DFT results

According to LAK on r²SCAN geometries, an O atom (of a hydroxyl; neighbours Ga at 1.97 Å (which has 5 O), In at 2.22 Å (6 O), In at 2.48 Å (6 O); H at 0.978 Å; 0.98 Å from the defect) at an O vacancy holding two H (charge +2; as one H on metal and a hydroxyl; the missing O was bonded to 2 In and 2 Zn; nearest metals Zn at 1.7 Å, Zn at 1.9 Å, In at 2.9 Å, In at 3.4 Å and Ga at 3.5 Å) in amorphous InGaZnO4 (cooled at 270 K/ps) (remark: such values missed their lab check; a learned potential made the glass; includes a lasting rearrangement of the glass) has a ¹⁷O QCC (C_Q) of -5.94 MHz and a η (EFG) of 0.28.
At the LAK on r²SCAN geometries level, an O atom (bonded to 3 Ga and 1 Zn; 2.75 Å from the defect) at an O vacancy (charge +2; the missing O was bonded to 2 Ga and 2 Zn; nearest metals Ga at 2.2 Å, Ga at 2.4 Å, Zn at 2.5 Å, Zn at 2.7 Å and Ga at 3.0 Å) in gallium zinc oxide (amorphous, 5 Ga per 1 Zn) (remark: such values missed their lab check; a learned potential made the glass; includes a lasting rearrangement of the glass; the sign means little, as η is near 1) shows a ¹⁷O QCC (C_Q) of 1.23 MHz.
At the HSE06 on r²SCAN geometries level, an O atom (neighbours Ga at 1.84 Å (which has 4 O), Ga at 1.88 Å (5 O), In at 2.24 Å (5 O); 3.86 Å from the defect) at an O vacancy (charge +2; the missing O was bonded to 2 In and 1 Ga; nearest metals In at 2.1 Å, In at 2.7 Å, Ga at 3.0 Å, Ga at 3.1 Å and Ga at 3.2 Å) in indium gallium oxide (amorphous, 1 In per 1 Ga) (remark: such values missed their lab check; a learned potential made the glass; includes a lasting rearrangement of the glass) shows a ¹⁷O QCC (C_Q) of -3.88 MHz and a η (EFG) of 0.64.
At the LAK on r²SCAN geometries level, an O atom (bonded to 3 In and 1 Ga; to 2 In and 1 Ga without the defect; 2.64 Å from the defect) at an O vacancy (charge 0; the missing O was bonded to 1 In, 1 Ga and 2 Zn; nearest metals Zn at 1.7 Å, In at 1.7 Å, Ga at 2.0 Å, Zn at 2.4 Å and Zn at 3.5 Å) in amorphous In-Ga-Zn oxide (In:Ga:Zn = 2:1:3) (remark: such values missed their lab check; a learned potential made the glass; it may ionize in a larger cell; includes a lasting rearrangement of the glass) shows a ¹⁷O QCC (C_Q) of 2.93 MHz.
According to r²SCAN, an O atom (bonded to 3 In and 1 Zn; 3.24 Å from the defect) at interstitial H (charge -1; as H on metal; nearest metals In at 1.9 Å, In at 2.0 Å, Zn at 2.5 Å, Ga at 2.7 Å and Zn at 3.1 Å) in amorphous phase of In-Ga-Zn-O with 2:2:1 cation stoichiometry (remark: such values missed their lab check; a learned potential made the glass; usually not the lowest form at this charge; includes a lasting rearrangement of the glass) has a ¹⁷O QCC (C_Q) of -3.16 MHz and a η (EFG) of 0.17.
According to HSE06 on r²SCAN geometries, an O atom (bonded to 3 In and 1 Zn; 2.56 Å from the defect) at an O vacancy holding one H (charge -1; as H on metal; the missing O was bonded to 3 In and 1 Zn; nearest metals In at 1.9 Å, In at 2.2 Å, In at 2.2 Å, In at 2.4 Å and Zn at 2.9 Å) in amorphous phase of In-Ga-Zn-O with 4:2:3 cation stoichiometry (remark: such values missed their lab check; a learned potential made the glass; it may ionize in a larger cell; metals trap two of the electrons, and in HSE06 such forms are almost never as stable as charge +1; the sign means little, as η is near 1) has a ¹⁷O QCC (C_Q) of -3.41 MHz.
At the r²SCAN level, an O atom (bonded to 1 In, 1 Ga and 2 Zn; 3.65 Å from the defect) at interstitial H (charge -1; as a hydroxyl; nearest metals Ga at 2.5 Å, Ga at 2.6 Å, Zn at 2.7 Å, Zn at 2.7 Å and Zn at 3.0 Å) in amorphous In-Ga-Zn oxide (In:Ga:Zn = 2:1:2) (remark: such values missed their lab check; a learned potential made the glass; it may ionize in a larger cell; metals trap two of the electrons, and in HSE06 such forms are almost never as stable as charge +1; includes a lasting rearrangement of the glass) shows a ¹⁷O QCC (C_Q) of 3.84 MHz and a η (EFG) of 0.64.
At the HSE06 on r²SCAN geometries level, an O atom (bonded to 4 In at 2.09 to 2.24 Å) in indium gallium oxide (amorphous, 3 In per 1 Ga) (pristine, quenched model 2) (remark: such values missed their lab check; a learned potential made the glass) shows a ¹⁷O QCC (C_Q) of 3.05 MHz.
At the LAK on r²SCAN geometries level, an O atom (bonded to 4 In at 2.05 to 2.40 Å) in amorphous In-Zn oxide (In:Zn = 5:1) (defect-free, quenched sample 2) (remark: such values missed their lab check; a learned potential made the glass) shows a ¹⁷O QCC (C_Q) of -2.12 MHz.
According to HSE06 on r²SCAN geometries, an O atom (bonded to 3 Ga; 2.84 Å from the defect) at interstitial H (charge +1; as a hydroxyl; nearest metals Ga at 2.4 Å, Ga at 2.5 Å, Ga at 2.5 Å, Ga at 2.7 Å and Ga at 2.8 Å) in Ga₂O₃ in the amorphous state (remark: such values missed their lab check; a learned potential made the glass) has a ¹⁷O QCC (C_Q) of 6.10 MHz.
According to HSE06 on r²SCAN geometries, an O atom (bonded to 3 In and 1 Zn; 3.97 Å from the defect) at interstitial H (charge -1; as a hydroxyl; nearest metals Zn at 2.3 Å, In at 2.5 Å, In at 2.6 Å, In at 2.6 Å and In at 2.8 Å) in amorphous In-Ga-Zn oxide (In:Ga:Zn = 4:1:1) (remark: such values missed their lab check; a learned potential made the glass; it may ionize in a larger cell; metals trap two of the electrons, and in HSE06 such forms are almost never as stable as charge +1) has a ¹⁷O QCC (C_Q) of 4.32 MHz.
According to LAK on r²SCAN geometries, an O atom (bonded to 1 In and 3 Zn; 3.94 Å from the defect) at an O vacancy (charge 0; the missing O was bonded to 3 In; nearest metals In at 1.8 Å, In at 1.9 Å, In at 2.3 Å, Zn at 3.1 Å and Zn at 3.2 Å) in indium zinc oxide (amorphous, 1 In per 5 Zn) (remark: such values missed their lab check; a learned potential made the glass) has a ¹⁷O QCC (C_Q) of -2.67 MHz.
At the LAK on r²SCAN geometries level, an O atom (bonded to 1 Ga and 3 Zn; 2.90 Å from the defect) at interstitial H (charge -1; as H on metal; nearest metals Zn at 1.7 Å, Zn at 2.0 Å, Zn at 2.2 Å, Zn at 3.0 Å and Ga at 3.2 Å) in gallium zinc oxide (amorphous, 1 Ga per 5 Zn) (remark: such values missed their lab check; a learned potential made the glass; usually not the lowest form at this charge) shows a ¹⁷O QCC (C_Q) of 2.14 MHz.
According to LAK on r²SCAN geometries, an O atom (of a hydroxyl; neighbours Ga at 1.86 Å (which has 4 O), Ga at 1.96 Å (5 O); H at 0.989 Å; 0.99 Å from the defect) at interstitial H (charge -1; as a hydroxyl; nearest metals Ga at 2.4 Å, Ga at 2.4 Å, Ga at 2.4 Å, Ga at 2.5 Å and Ga at 2.8 Å) in amorphous phase of In-Ga-Zn-O with 1:4:1 cation stoichiometry (remark: such values missed their lab check; a learned potential made the glass; it may ionize in a larger cell; metals trap two of the electrons, and in HSE06 such forms are almost never as stable as charge +1) has a ¹⁷O QCC (C_Q) of 5.37 MHz and a η (EFG) of 0.85.
According to LAK on r²SCAN geometries, an O atom (bonded to 1 In, 1 Ga and 1 Zn; 2.87 Å from the defect) at an O vacancy (charge +2; the missing O was bonded to 1 In, 1 Ga and 2 Zn; nearest metals In at 2.4 Å, Zn at 2.5 Å, Zn at 2.8 Å, Ga at 3.0 Å and Ga at 3.3 Å) in amorphous phase of In-Ga-Zn-O with 1:3:2 cation stoichiometry (remark: such values missed their lab check; a learned potential made the glass) has a ¹⁷O QCC (C_Q) of 4.54 MHz.
At the HSE06 on r²SCAN geometries level, an O atom (bonded to 3 In and 1 Zn; 3.32 Å from the defect) at an O vacancy holding one H (charge +1; as H on metal; the missing O was bonded to 2 In and 2 Zn; nearest metals Zn at 2.0 Å, In at 2.3 Å, Zn at 2.4 Å, In at 2.5 Å and Zn at 2.9 Å) in amorphous In-Ga-Zn oxide (In:Ga:Zn = 5:1:6) (remark: such values missed their lab check; a learned potential made the glass) shows a ¹⁷O QCC (C_Q) of -2.34 MHz.
At the LAK on r²SCAN geometries level, an O atom (bonded to 1 In and 3 Zn; 3.41 Å from the defect) at an O vacancy (charge 0; the missing O was bonded to 2 In, 1 Ga and 1 Zn; nearest metals Zn at 1.8 Å, In at 1.8 Å, Ga at 2.3 Å, In at 2.6 Å and Zn at 3.3 Å) in amorphous phase of In-Ga-Zn-O with 1:3:6 cation stoichiometry (remark: such values missed their lab check; a learned potential made the glass; it may ionize in a larger cell) shows a ¹⁷O QCC (C_Q) of -2.30 MHz.
At the LAK on r²SCAN geometries level, an O atom (bonded to 1 In and 2 Ga; 3.38 Å from the defect) at interstitial H (charge +1; as a hydroxyl; nearest metals Ga at 2.3 Å, Zn at 2.4 Å, Ga at 2.7 Å, Zn at 2.9 Å and Ga at 3.6 Å) in amorphous In-Ga-Zn oxide (In:Ga:Zn = 1:1:2) (remark: such values missed their lab check; a learned potential made the glass) shows a ¹⁷O QCC (C_Q) of 5.43 MHz.
At the HSE06 on r²SCAN geometries level, an O atom (bonded to 4 In; 3.32 Å from the defect) at an O vacancy holding two H (charge +2; as one H on metal and a hydroxyl; the missing O was bonded to 2 In and 2 Zn; nearest metals In at 2.0 Å, Zn at 2.1 Å, In at 2.7 Å, Zn at 3.3 Å and Zn at 3.4 Å) in amorphous In-Zn oxide (In:Zn = 2:1) (remark: such values missed their lab check; a learned potential made the glass) shows a ¹⁷O QCC (C_Q) of -2.43 MHz.
According to HSE06 on r²SCAN geometries, an O atom (bonded to 3 In at 2.14 to 2.20 Å) in amorphous phase of In-Ga-Zn-O with 10:1:1 cation stoichiometry (pristine, quenched model 1) (remark: such values missed their lab check; a learned potential made the glass; the sign means little, as η is near 1) has a ¹⁷O QCC (C_Q) of 2.18 MHz.
According to r²SCAN, an O atom (bonded to 1 In, 1 Ga and 2 Zn; 2.86 Å from the defect) at an O vacancy (charge +2; the missing O was bonded to 2 In, 1 Ga and 1 Zn; nearest metals In at 2.3 Å, In at 2.3 Å, Zn at 2.5 Å, Ga at 2.9 Å and In at 3.3 Å) in amorphous phase of In-Ga-Zn-O with 5:1:3 cation stoichiometry (remark: such values missed their lab check; a learned potential made the glass; the structure isn't a minimum in HSE06; includes a lasting rearrangement of the glass) has a ¹⁷O QCC (C_Q) of 3.06 MHz and a η (EFG) of 0.71.
According to r²SCAN, an O atom (bonded to 1 Ga and 3 Zn; 2.92 Å from the defect) at an O vacancy holding two H (charge 0; as two H on metals; the missing O was bonded to 4 Zn; nearest metals Zn at 1.9 Å, Zn at 2.0 Å, Zn at 2.1 Å, Zn at 2.1 Å and Zn at 3.7 Å) in amorphous phase of In-Ga-Zn-O with 1:1:4 cation stoichiometry (remark: such values missed their lab check; a learned potential made the glass; includes a lasting rearrangement of the glass) has a ¹⁷O QCC (C_Q) of -1.03 MHz and a η (EFG) of 0.50.
According to r²SCAN, an O atom (bonded to 3 In and 1 Zn; 2.88 Å from the defect) at interstitial H (charge -1; as H on metal; nearest metals In at 1.7 Å, In at 3.1 Å, In at 3.3 Å, Ga at 3.6 Å and Zn at 3.7 Å) in amorphous phase of In-Ga-Zn-O with 3:1:2 cation stoichiometry (remark: such values missed their lab check; a learned potential made the glass; usually not the lowest form at this charge; the sign means little, as η is near 1) has a ¹⁷O QCC (C_Q) of -1.93 MHz and a η (EFG) of 0.98.